Computed values

formula & system & method & remark & result \\
\hline
a free-standing (001) film of 6 cation layers cut from polar orthorhombic (Pca21) Hf0.5Zr0.5O2 & polar axis c, Hf and Zr in alternate planes, with 2 H2O taken up on each face and 1 × (H⁺ taken off on the positive face and H⁺ added on the negative face) per 26 Å² cell & LDA on r2SCAN+rVV10 geometries & not checked against measurements; rough, as the bare film leaves this phase & cumulative H$_2$O adsorption energy per cell on the initially bare film (negative if energetically favoured) -8.328 eV \\
the reaction TiF4* → TiF3* + F* on Al-terminated Al3Ti(110) & - & harmonic transition-state theory on r2SCAN+rVV10//rev-vdW-DF2 & the same calculation in rev-vdW-DF2 missed its lab check on barriers & log10 of the forward rate constant in s⁻¹ at 200 °C 1.1; log10 of the forward rate constant in s⁻¹ at 300 °C 3.3; log10 of the forward rate constant in s⁻¹ at 400 °C 4.8; reactive sticking coefficient at 300 °C (log10) 0.0 \\